compound  case  method  remark  molecular adsorption energy, E(surface + molecule) − E(surface) − E(molecule) [eV]
amorphous Al2O3 with 7.2 OH per nm²  WCl5 adsorbed on a full inhibitor layer of (dimethylamino)trimethylsilane (bound by SiMe3(NMe2) + H* → SiC3H9* + C2H7N; 2.7 per nm²), 1.11 nm² cell  HSE06-D3(BJ)//r2SCAN+rVV10  not checked against measurements; one patch of a glass that a learned potential made; the slab has a lower form  -0.87
bare tungsten(110)  H2O adsorbed on a full inhibitor layer of pyridine (bound by pyridine → C5H4N* + ½ H2; 4.7 per nm²), 1.48 nm² cell  optB88-vdW//r2SCAN+rVV10  r2SCAN+rVV10 missed its lab check on layers' densities and losses  -0.21
amorphous SiO2 surface bearing 4.1 OH groups per nm²  bis(acetylacetonato)dicarbonylruthenium adsorbed on a full inhibitor layer of acetic acid (bound by AcOH + OH* → C2H3O2* + H2O; 3.4 per nm²), less one molecule per cell,, 1.45 nm² cell  HSE06-D3(BJ)//r2SCAN+rVV10  not checked against measurements; one patch of a glass that a learned potential made; the slab has a lower form  -1.07
β-Si3N4(0001) with 6.0 OH and 6.0 NH per nm²  MoCl5 adsorbed, 1.50 nm² cell  r2SCAN+rVV10  not checked against measurements; includes a surface proton's move; the slab has a lower form  -1.64
amorphous HfO2 surface bearing 6.7 OH groups per nm²  butanethiol adsorbed, 1.19 nm² cell  HSE06-D3(BJ)//r2SCAN+rVV10  not checked against measurements; one patch of a glass that a learned potential made  -1.27
bare ruthenium(0001)  HfCl4 adsorbed on a full inhibitor layer of trimethylamine (bound by NMe3 → C3H8N* + ½ H2; 3.2 per nm²), less one molecule per cell,, 1.57 nm² cell  optB88-vdW//r2SCAN+rVV10  not checked against measurements  -2.00
bare TiN(100)  bis(ethylcyclopentadienyl)ruthenium adsorbed on a full inhibitor layer of butylphosphonic acid (bound by BuPO3H2 → PC4H10O3* + ½ H2; 5.6 per nm²), less one molecule per cell,, 1.78 nm² cell  r2SCAN+rVV10  not checked against measurements  -0.63
amorphous TiO2 surface bearing 4.1 OH groups per nm²  tricarbonyl(cycloheptatriene)molybdenum adsorbed, 1.46 nm² cell  r2SCAN+rVV10  not checked against measurements; one patch of a glass that a learned potential made  -1.10
bare Cu(111)  tricarbonyl(trimethylenemethane)ruthenium adsorbed on a full inhibitor layer of CF3COOH (bound by CF3COOH → C2O2F3* + ½ H2; 6.1 per nm²), 1.48 nm² cell  optB88-vdW//r2SCAN+rVV10  not checked against measurements  -0.44
bare Mo(110)  trimethylgallium adsorbed on a full inhibitor layer of butanethiol (bound by BuSH → C4H9S* + ½ H2; 5.9 per nm²), less one molecule per cell,, 1.54 nm² cell  r2SCAN+rVV10  not checked against measurements  -0.37